Calculated properties

When the reaction Rh(CH2CHCH2)(CO)2(g) + 7/2 O3(g) → Rh(s) + 5 CO2(g) + 5/2 H2O(g) is calculated with r2SCAN+rVV10//rev-vdW-DF2 (remark: this method missed its lab check, putting depositions too far uphill), the electronic energy change of the reaction, ΔE is -29.39 eV, the Gibbs free energy change at 200 °C for gaseous reactants and products each at 1 bar is -30.85 eV, the Gibbs free energy change at 300 °C for gaseous reactants and products each at 1 bar is -31.20 eV and the Gibbs free energy change at 400 °C for gaseous reactants and products each at 1 bar is -31.54 eV.
We ran TASK on r2SCAN geometries on bulk ZnTe (F-43m) in which 1.56% of the tellurium sites are occupied by chlorine (impurity density 2.8×10²⁰ cm⁻³) (periodic impurity array (q = 0), undoped r2SCAN+rVV10 latt. params., w/o SOC) (remark: the same calculation in HSE06 missed its lab check; the Fermi level is uncertain; the sampled k-points may miss some valleys) and found that its Fermi level with the valence band maximum set to zero is 2.999 eV and its optical band gap widening is 0.418 eV.
When the O atom (of those within 4 Å) whose 1s level changes most at interstitial H (charge -1) in amorphous phase of In-Ga-Zn-O with 1:3:2 cation stoichiometry is calculated with HSE06 ΔSCF on r2SCAN geometries (remark: not checked against measurements; a learned potential made the glass; some sites aren't minima in HSE06; some sites include a lasting rearrangement of the glass; most sites probably have a lower form), the site-to-site variation (1σ) in the O 1s core-level shift across 31 sites is 0.44 eV.
When a C atom (bonded to 3 C) of intact adsorbed Ru(EtCp)2 on pristine β-Si3N4(0001) (θ = 0.67 nm⁻²) is calculated with r2SCAN+rVV10 (remark: the surface is metastable, as it has a lower form; partly dissociated, with a bond stretched by over 18%), the minimum bond distance r_min(C–C) is 1.37 Å, the upper end of the C–C bond-length range is 1.49 Å and the height along the surface normal, measured from the adsorbate-free slab's topmost heavy atom is 2.3 Å.
When a self-supporting film (orientation (110), thickness 1.84 nm) of Co (space group Fm-3m, #225) (15 atomic layers thick, [1-10] transport direction, T = 300 K) is calculated with RPBE on rescaled PBEsol geometries (remark: not checked against measurements; a lower magnetic state may have been missed), the ballistic conductance per width G/W at -0.2 eV relative to the Fermi level is 29.6 G₀/nm, the ballistic conductance per width G/W at -0.1 eV relative to the Fermi level is 29.7 G₀/nm, the ballistic conductance per width G/W at +0.1 eV relative to the Fermi level is 32.4 G₀/nm and the ballistic conductance per width G/W at +0.2 eV relative to the Fermi level is 33.4 G₀/nm.
We ran rev-vdW-DF2 on the band of the O-H stretch of OH bonded to Ga (one mode per cell) at the reacting site after the step O-H* + O-ZnEt* → (O)2Zn* + C2H6 (earlier: ZnEt2 binds at O-H and loses Et as C2H6) on amorphous InGaZnO4 surface with 6.9 OH groups per nm² (lateral cell size 1.2 nm²) (remark: not checked against measurements; one small patch, and a learned potential made the glass; the product may have lower forms) and found that its IR intensity per cell with the field normal to the surface is 2.3 km/mol.
We ran CCSD(T)//ωB97X-D3(BJ) on the gas-phase dissociation AcOtBu → tBu + OAc (parent molecule: tert-butyl acetate) (remark: not checked against measurements) and found that its bond strength (BDE, 0 K) is 3.84 eV.
We ran HSE06-D3(BJ)//r2SCAN+rVV10 on the etch step HF(g) → F (on 1 Al) + H (on 1 O) (HF splitting its H-F bond, starting over Al and O) on hydroxylated α-Al2O3(1-102), with 4.1 terminal OH and 4.1 bridging OH per nm² (1.22 nm² cell) (remark: not checked against measurements) and found that its E(product) − E(separated reactants) is -2.04 eV.
We ran r2SCAN meta-GGA on O_i migration in ZrB2 (space group P6/mmm, #191) (rate-limiting transition state for 3D diffusion, O with 2 B and 3 Zr neighbors) and found that its lower vibrational energy ħω of O perpendicular to the migration path (host atoms fixed) is 90 meV and its upper local-mode energy ħω_⊥ of oxygen transverse to the path (frozen host) is 90 meV.
When the reaction OH(surface) + 1/2 F2(g) → F(surface) + 1/2 O2(g) + 1/2 H2(g) on reconstructed SrO-terminated tetragonal SrTiO3(001) after hydroxylation, with bridging OH on two Sr and lattice OH, in which 5.0 OH per nm² have been replaced by F (lateral cell area of 1.21 nm²) is calculated with RPBE//r2SCAN+rVV10 (remark: not checked against measurements), the integral reaction energy at this coverage, averaged from zero coverage is -1.10 eV.
When the gas-phase ligand-exchange reaction HfH2Cl2 + SiH4 → HfH3Cl + SiH3Cl is calculated with PW6B95-D3(BJ)//ωB97X-D3(BJ) (remark: not checked against measurements; the saddle lies below the separated products), the ΔH‡ (298 K, singlet path, vs. separated reactants) is 94.4 kJ/mol.
We ran PBEsol on r2SCAN geometries on an interstitial Fe atom (Fe_i) in Mo3Si (space group Pm-3n, #223) (remark: not checked against measurements) and found that its heat of solution of Fe from bulk iron is 4.63 eV.
We ran CCSD(T)//ωB97X-D3(BJ) on gas-phase Co(CO)(NO)(PH3)⁺ production via e⁻ + Co(CO)2(NO)(PH3) → Co(CO)(NO)(PH3)⁺ + CO + 2e⁻ (remark: not checked against measurements; some of this molecule's thresholds have a large triples correction) and found that its minimum energy thermochemically required for the reaction at 0 K is 8.78 eV.
We ran harmonic transition-state theory on r2SCAN+rVV10//rev-vdW-DF2 on the reaction Al(C2H5)(Cp)* → Al(C2H5)* + (Cp)* on Al/Sc-terminated Al3Sc(111) (remark: the same calculation in rev-vdW-DF2 missed its lab check on barriers) and found that its log10(k_f/s⁻¹) at 200 °C is 11.0, its log10(k_f/s⁻¹) at 300 °C is 11.2, its log10(k_f/s⁻¹) at 400 °C is 11.4 and its log10 of the reverse rate constant in s⁻¹ at 300 °C, per site at unit coverages is 3.0.
When randomly placed interstitial O atoms in CoAl (space group Pm-3m) (2.8 per 100 lattice sites, begun with parallel moments) is calculated with DFT (PBEsol) (remark: the interstitials may not be on their most stable site), the shortest O–O distance is 2.64 Å, the closest O···Al contact is 1.80 Å, the closest O···Co contact is 1.82 Å, the shortest Al–Al distance is 2.74 Å, the closest Al···Co contact is 2.26 Å and the shortest Co–Co distance is 2.51 Å.
We ran rev-vdW-DF2 on CH3CH(CH)N adsorbed on Co/Si-terminated CoSi2(110) and found that its nearest-neighbour C_ads–Si_surf distance is 1.95 Å, its nearest-neighbour N_ads–Si_surf distance is 1.78 Å, its maximum C-H bond length within the adsorbate is 1.11 Å, its longest C–C bond in the adsorbed species is 1.57 Å and its internal C-N bond length of the adsorbate is 1.48 Å.
When gaseous Ir(CO)2 (name: dicarbonyliridium) is calculated with G0W0@ωB97X-D3(BJ)//ωB97X-D3(BJ) (remark: not checked against measurements), the IE of occupied level 7, numbered from the top with degenerate levels merged is 14.8 eV, the IE of occupied level 8, numbered from the top with degenerate levels merged is 16.5 eV, the IE of occupied level 9, numbered from the top with degenerate levels merged is 17.4 eV, the IE of occupied level 10, numbered from the top with degenerate levels merged is 19.4 eV, the IE of occupied level 11, numbered from the top with degenerate levels merged is 19.8 eV and the IE of occupied level 12, numbered from the top with degenerate levels merged is 35.6 eV.
We ran r2SCAN+rVV10//rev-vdW-DF2 on O2 on the Al-terminated (100) surface of NiAl (remark: the same calculation in rev-vdW-DF2 missed its lab check; some starts fell apart, so it may be short-lived) and found that its adsorption energy, with more negative values meaning stronger binding is -3.92 eV and its E_f (vs. H2O(g), H2(g)) is 1.04 eV.
When the gas-phase ion-pair formation e⁻ + Co(vtms)(CO)2(NO) → Co(vtms)(CO)(NO)⁻ + CO⁺ + e⁻ (vtms: vinyltrimethylsilane) is calculated with ωB97M-V//ωB97X-D3(BJ) (remark: not checked against measurements; the double hybrid and the other functionals disagree; spin-contaminated), the minimum energy thermochemically required for the reaction at 0 K is 14.01 eV.
We ran r2SCAN ΔSCF on HSE06 geometries on a Hf atom (bonded to 6 O at 2.00 to 2.19 Å; 2.4 Å from the defect's centre; 3.4 Å into the orthorhombic Hf0.5Zr0.5O2 from the interface) at an O vacancy (charge +2; 4.5 Å into the orthorhombic Hf0.5Zr0.5O2 from the interface) in a stack of orthorhombic Hf0.5Zr0.5O2(100) slab supported on non-crystalline SiO2 (remark: atoms' shifts narrowly missed their lab check; one small model of the interface; the alloy is an ordered stand-in; the frozen core made Hf's shifts 21% too large in test molecules) and found that its XPS binding-energy shift of Hf 4f from the same atom's defect-free value is 0.00 eV.
When SiHCl2I + HI → SiCl2I2 + H2 (gas-phase protonolysis) is calculated with ωB97X-D3(BJ), the bond length r(Si–H) (reactant 1, reacting bond) is 1.47 Å, the Mayer bond order in reactant 1 of the Si–H bond involved in the reaction is 0.94, the Hirshfeld charge of Si in the first reactant is 0.30 e, the reacting H-I bond distance in reactant 2 is 1.61 Å and the MBO(H–I) for the reacting bond in the second reactant is 0.99.
We ran RPBE on rescaled r2SCAN geometries on a single S atom inserted into amorphous TiSi (in one cell, at the highest saddle of the easiest endless path, with nearby atoms Ti 2.26, Si 2.29, Ti 2.33, Ti 2.39, Ti 2.51, Ti 2.83 Å away, without zero-point energy) (remark: not checked against measurements; a site's energy may be too low, if the glass itself settled; a most stable site has a host atom moved to another place, and a lower one may have been missed; for H in metallic glasses such barriers are mostly above the measured ones; a learned potential made the glass) and found that its E_a,diff is 2.58 eV.
When the N-vacancy pair (NAs–VGa) in cubic GaAs (charge -3, C3v symmetry, local vibrational mode: the 2nd highest of 2) is calculated with r2SCAN meta-GGA, the proportion of the vibrational mode's kinetic energy localised on the nitrogen of the defect is 0.38, the kinetic energy fraction of the mode localised on the largest contributor of the 3 Ga neighbours at 1.93 Å from the defect N is 0.18, the kinetic energy fraction of the mode localized on the 2nd largest contributor of the 3 Ga neighbors at 1.93 Å from the defect N is 0.18, the kinetic energy fraction of the mode localised on the 3rd largest contributor of the 3 Ga neighbours at 1.93 Å from the defect N is 0.18 and the angular deviation from ⟨111⟩ of the motion of the nitrogen atom in the defect is 0 deg.
We ran optB88-vdW on rev-vdW-DF2 geometries on an ordered monolayer of the amine C4H11N (R-NH2 → RNH2*, R = butyl) on bare monoclinic ZrO2(001) (2.48 molecules per nm², 2 per cell) (remark: not checked against measurements; the surface may rebuild to a lower form; includes a rearrangement of the surface) and found that its ΔE_rxn per molecule (vs uncoated surface + gas, negative if favourable) is -2.03 eV.
When the reaction La-O + HBr → La-Br + H-O of one molecule with one La-O bond in amorphous-phase La2Si2O7 (one 2.4 Å bond, chosen for its low-lying saddle point, between the attacked La (bonded to 9 O) and the leaving O (bonded to 1 Si and 2 La, at 103° and 134° to the bond)) is calculated with r2SCAN+rVV10 (remark: this method missed its lab check on reaction energies; a learned potential made the glass; other bonds change too; the search is unsure in glasses with a metal; the molecule falls apart with no barrier; the attacked bond doesn't fully break), the reaction energy ΔE referenced to the isolated molecule and the bare glass, negative if favorable is -1.59 eV.
When an O atom (bonded to 1 In and 2 Ga; 3.14 Å from the defect) at interstitial H (charge +1; as a hydroxyl; nearest metals Ga at 2.4 Å, Zn at 2.6 Å, Ga at 2.7 Å, Ga at 3.3 Å and In at 3.4 Å) in amorphous In-Ga-Zn oxide (In:Ga:Zn = 1:2:1) is calculated with HSE06 on r2SCAN geometries (remark: such values missed their lab check; a learned potential made the glass; the sign means little, as η is near 1), the ¹⁷O quadrupolar coupling constant C_Q is -3.90 MHz.
When the aqueous cleavage of the Ge-O bond of GeH3-OH by acid hydrolysis with H3O⁺ (3 further explicit waters, etchant at 1 mol/L, associative path) is calculated with ωB97M-V/SMD//B3LYP-D4 (remark: this method missed its lab check), the Gibbs energy of activation at 25 °C taken as the largest increase from the reactants or any preceding minimum is 34.2 kJ/mol, the decadic logarithm of the Eyring–Polanyi rate per bond in s⁻¹ at 25 °C with etchant at 1 mol dm⁻³ is 6.8 and the log_10 of the per-bond second-order Eyring rate constant (M⁻¹ s⁻¹) at 25 °C in the dilute limit is 6.8.
When the Mg-P pair (MgSi–PSi) in 4H-SiC (global-minimum configuration found for each charge state) is calculated with r2SCAN meta-GGA (remark: not checked against measurements), the relaxation volume for q = +1, E_F at the VBM is 4.8 Å³, the relaxation volume in charge state +1 with the Fermi level at the conduction band minimum is 5.1 Å³, the biaxial strain coefficient of the formation energy ((001) plane, tensile strain positive) in charge state +1, Fermi energy at the valence-band maximum is -179 meV/%, the dE_f/dε for uniaxial stress ∥ [100] (ε > 0 in tension, q = +1, E_F = E_VBM, min. over orientations) is -103 meV/% and the formation energy change per unit tensile strain under [100] uniaxial stress, highest value over orientations, q = +1, E_F at the valence band maximum is -42 meV/%.
We ran PBEsol ΔSCF on r2SCAN geometries on the In-Li pair (In_Hf–Li_i) in monoclinic HfO2 (space group P21/c, #14) (charge 0, atom: O with 2 Hf at 2.04 to 2.12 Å, 1 Li at 2.09 Å and 1 In at 2.17 Å, 2.1 Å from the defect) (remark: such values missed their lab check) and found that its O 1s binding energy shift with respect to the corresponding site in the pristine bulk is -0.18 eV and its O 1s XPS chemical shift vs. the mean of all oxygen sites in the defect-free crystal is -0.41 eV.
We ran RPBE on P segregated at the Σ5 (310)[001] symmetric tilt grain boundary in bcc W (solute coverage of one atom per 0.79 nm²) (remark: the same calculation in r2SCAN missed its lab check) and found that its minimum segregation energy over all sites, relative to a substitutional site in bulk W (negative if bound) is -2.57 eV.
When an O atom (of a hydroxyl; neighbours Zn at 1.97 Å (which has 4 O), Zn at 2.07 Å (4 O), In at 2.27 Å (5 O); H at 0.969 Å; 0.97 Å from the defect) at interstitial H (charge +1; as a hydroxyl; nearest metals Zn at 2.4 Å, Zn at 2.5 Å, Zn at 2.7 Å, In at 2.8 Å and Zn at 3.0 Å) in amorphous indium zinc oxide with an atomic In:Zn ratio of 1:3 is calculated with LAK with a full core hole on r2SCAN geometries (remark: such values missed their lab check; a learned potential made the glass), the chemical shift of the O K absorption edge onset vs. the same atom with the defect absent is 1.48 eV and the E_centroid(with defect) − E_centroid(without defect) for the same atom's O K-edge absorption is 0.95 eV.
When diamond(111), with one H on each top C atom, after adsorbing 2.3 HF per nm² (lateral cell area of 0.88 nm²) is calculated with HSE06//r2SCAN+rVV10 (remark: a rebuilt layer, which a real surface needn't reach; r2SCAN+rVV10 missed its lab check on level shifts), the VBM of the upper half of the slab vs. vacuum is -5.21 eV and the local LUMO energy in the slab's upper half (vacuum level as zero) is -0.92 eV.